Calculated properties

Formula & Space group & Case & Theory & Computed bandgap [eV] & experiment \\
\hline
Cu$_{4}$ZrLi & No. 216 & - & HSE06 hybrid DFT & 0.00 & - \\
W$_{4}$Se$_{5}$Te$_{3}$ & No. 156 & - & HSE06 hybrid DFT & 0.86 & - \\
VInO$_{4}$-V & - & +3% equibiaxial strain in (001), other strain components zero & HSE06 hybrid DFT & 2.97 & - \\
MgCdSeTe & No. 24 & - & HSE06 hybrid DFT & 2.14 & - \\
2H delafossite AlAgO$_{2}$ & - & ε$_{biax}$ = +2% in the (0001) plane & LDA (VWN) & 1.51 & unstrained AlAgO2 (orthorhombic β, Pna21): band gap 2.95 eV \\
HfTiO6 & Pm & - & DFT-LDA & 2.05 & - \\
Ag$_{2}$SiSe$_{3}$ & No. 14 & -3.6% uniaxial strain parallel to [010] & r2SCAN50 & 4.36 & - \\
PbSn$_{2}$SiO$_{8}$ & No. 35 & - & optB88-vdW & 0.49 & - \\